Simulation summary

Calculations on a pair made of an In-site vacancy and a substitutional N impurity at the O site in bixbyite In2O3 (charge 0, spin 1, on the In site with 6 O at a mean 2.19 Å, about C1 symmetry, nucleus: In with 5 O at 2.10 to 2.20 Å and 1 N at 2.54 Å, 2.54 Å from the atom with the most spin) with HSE06 yield a C_Q(¹¹⁵In) of 272 MHz, an electric field gradient asymmetry parameter of 0.22, a Voronoi spin population of the atom of 0.028 electrons, a net s-electron spin within the atom's projector augmented-wave sphere of 0.003 electrons, a l = 1 component of the spin population in the atom's PAW sphere of 0.011 electrons and a d-projected spin magnetization within the atom's PAW sphere of 0.008 electrons.